Calculated properties

We ran a mean-field microkinetic model on optB88-vdW//rev-vdW-DF2 (worse than guessing on published processes) on Ru-on-Ru(0001) thermal ALD (CpRu(CO)2Et → CH3CH2I → H2) (doses: 10 Pa for 2 s then 100 Pa for 10 s then 100 Pa for 10 s, with 5 s purges) (remark: this model missed its lab check; the model has no sink for the precursor's carbon, so any that stays limits growth; no growth of Ru, with solid C favoured; that may be false, as this functional puts deposition too far uphill; not yet steady) and found that its net Ru GPC at 100 °C is 0.00 atoms/nm².

We ran a mean-field microkinetic model on r2SCAN+rVV10//rev-vdW-DF2 (worse than guessing on published processes) on thermal ALD of RuSi on Ru/Si-terminated CsCl-type RuSi(110) from Ru(C6H6)(chd), then Si2H6 (doses: 10 Pa for 2 s then 100 Pa for 10 s, with 5 s purges, chd: 1,3-cyclohexadiene) (remark: this model missed its lab check; growth from the precursor alone may be false; the model has no sink for the precursor's carbon, so any that stays limits growth; no growth of RuSi, with solid SiC favoured; that may be false, as this functional puts deposition too far uphill) and found that its net Ru GPC at 100 °C is 0.00 atoms/nm², its net Si GPC at 100 °C is 0.00 atoms/nm², its net Ru GPC at 200 °C is 0.00 atoms/nm², its net Si GPC at 200 °C is 0.00 atoms/nm², its net Ru GPC at 300 °C is 0.00 atoms/nm² and its net Si GPC at 300 °C is 0.00 atoms/nm².